compound & case & functional & remark & stable charge from the valence band maximum to the conduction band minimum of Si0.75Ge0.25 [e] \\
\hline
regular Si atom (as a self-trapping site) near the interface of HfO2/SiO2 on Si0.75Ge0.25(001) strained to Si & amorphous HfO2 side of the first SiO2/HfO2 boundary, interface 2, depth 0.2 Å, site coordinated to 4 O & r2SCAN & one site in one model; shallow levels aren't counted & 0.00 \\